DFT results

- Sn₃SiAs₄S₄ in P1: DFT (LDA) (remark: doubtful: it includes the strain energy of another functional's geometry) alloy formation enthalpy from the P1̄ parent compounds SiAsS and SnAsS 7.461 meV/atom